Formula	Space group	System	experimental value	Theory	Remark	Result
gallium arsenate	C222_1, #20	(110) facet, 5.0 Å film	-	optPBE-vdW	doubtful: it includes the strain energy of another functional's geometry	surface energy 0.58 J/m²
Mn-Ni-Sn compound MnNiSn	F-43m, #216	aluminum-for-nickel substitution, 1 in 8	-	BLYP	-	spin polarisation near the Fermi level 25.54 %; net spin moment of the cell 27.04 μB; largest spin moment on one atom 3.340 μB
GeBrAt	P3m1, #156	neutral germanium vacancy, 27-atom cell	-	DFT (LDA)	-	computed widest gap near the Fermi level 1.494 eV; computed gap between filled and empty levels 0.000 eV
Ta-Cu-Zn compound TaCu2Zn3	P4/mmm, #123	-	-	DFT-PBEsol	-	volume 13.3 Å³ per atom
indium selenide (In3Se4)	C2/m, #12	(110) facet, 11.4 Å film	-	HISS	doubtful: it includes the strain energy of another functional's geometry	surface energy 0.19 J/m²
barium aluminum silicide (Ba5Al5Si)	P-6m2, #187	strontium-for-barium substitution (5-fold site), 1 in 15	-	DFT-r2SCAN	-	density of states within about 0.4 eV of the Fermi level 0.412 states/eV per atom
kesterite Cu2ZnGeTe4	-	tantalum-for-copper substitution (site 2 of 2), 1 in 8	-	DFT-r2SCAN	doubtful: the moment doesn't fit the electron count, so bands are partly filled on this k-mesh	computed gap between filled and empty levels 0.000 eV
Sr4FeSbO8	Cmmm, #65	neutral oxygen vacancy (next to 1 Fe), 28-atom cell	-	DFT-r2SCAN	not the ground state	mean outward shift of the defect site's first shell of neighbours 0.123 Å; largest shift of a host atom 0.147 Å
HgZn4S3Se2	Imm2, #44	-	-	PBE0-1/3+SOC	-	computed widest gap near the Fermi level 3.187 eV; computed gap between filled and empty levels 3.187 eV
nickel aluminum arsenide (Ni5AlAs)	P4/mmm, #123	-	-	DFT-PBEsol	-	density of states within about 0.4 eV of the Fermi level 0.382 states/eV per atom
CoPtNi2	I4/mmm	(100) surface, 9.0 Å film	-	DFT-r2SCAN	-	density of states within about 0.2 eV of the Fermi level 1.046 states/eV per atom; spin polarisation near the Fermi level -74.02 %; largest spin moment on one atom 2.121 μB
magnesium orthosilicate	Cmc2_1, #36	cadmium-for-silicon substitution, 1 in 10	undoped Mg2SiO4 (forsterite, Pnma): optical gap = 7.5 eV (single crystal, onset of absorption, possibly excitonic, band gap may be higher, optical transmission)	DFT-HSE06	-	computed widest gap near the Fermi level 5.634 eV; computed gap between filled and empty levels 0.734 eV
MnFe3Zn2Al2	Fmmm	-	-	DFT-r2SCAN	-	bulk modulus 126 GPa
Ga2B5P6Sb	R3m	neutral B vacancy (site 5 of 5), 42-atom cell, from the pure elements	-	DFT-PBEsol	doubtful: a label or description may not fit the structure that was computed	formation energy 0.72 eV
CsCl-type VRu	-	nickel-for-vanadium substitution, 1 in 16	-	HSEsol	doubtful: the cell isn't fully relaxed	density of states within about 0.4 eV of the Fermi level 0.799 states/eV per atom
ordered Mg0.5Cd0.5I2	P2/m, #10	-	-	SevenNet-0+D3(BJ) (machine-learned potential)	without LO-TO splitting	highest zone-center phonon frequency 191 cm⁻¹
ferrous sulfate	Pnma, #62	neutral lithium at an interstitial site, 48-atom cell	-	LC-ωPBE	-	computed gap between filled and empty levels 4.444 eV; net spin moment of the cell 31 μB; largest spin moment on one atom 3.562 μB
lead mercury zinc telluride (PbHgZn2Te4)	Pmm2, #25	neutral tellurium self-interstitial, 32-atom cell, from the pure elements	-	DFT-r2SCAN	doubtful: a reported test of magnetic order or of stability may not show what is said of it	formation energy 0.68 eV
L12 AuCu3	Pm-3m	Si substituting for Au, 1 in 8	-	mBEEF	-	density of states within about 0.4 eV of the Fermi level 0.284 states/eV per atom
calcium gold phosphide (Ca2AuP)	Cm, #8	-	-	DFT-HSE06	-	density 4.639 g/cm³; mean distance to the nearest neighbour 2.926 Å; mean distance from Ca to its 6 nearest neighbours 3.035 Å
tetragonal BiOBr	P4/nmm	neutral Bi vacancy, 24-atom cell, from the pure elements	-	DFT-r2SCAN	doubtful: it includes the strain energy of another functional's geometry	formation energy 6.99 eV
YIrZn	Cmcm	Pt substituting for Ir, 1 in 12	-	DFT-HSE06	-	density of states within about 0.4 eV of the Fermi level 0.382 states/eV per atom
Ca-Pt-Pd-Zn compound Ca2Pt3PdZn4	P-4m2, #115	cadmium-for-zinc substitution (site 2 of 3), 1 in 16	-	DFT-PBEsol	-	density of states within about 0.4 eV of the Fermi level 0.324 states/eV per atom
Mg3SSe2	Cc, #9	(010) facet, 12.4 Å film	-	DFT-r2SCAN	-	ionization potential 6.40 eV